Calculated properties

An O atom (neighbours Ga at 1.85 Å (which has 4 O), Ga at 1.96 Å (4 O), In at 2.17 Å (6 O); 2.79 Å from the defect) at an O vacancy (charge +1; the missing O was bonded to 1 Ga and 2 Zn; nearest metals Ga at 1.5 Å, Zn at 2.0 Å, Zn at 2.0 Å, Ga at 2.9 Å and Ga at 3.0 Å) in InGaZnO₄ (amorphous, quench rate = 3 K/ps) was studied in HSE06 on r2SCAN geometries (remark: a learned potential made the glass; this form is never the stable one in HSE06), where its atomic s spin population ρ_s in the PAW sphere equals 0.004 electrons and its p component of the local spin magnetization in the PAW sphere equals 0.048 electrons.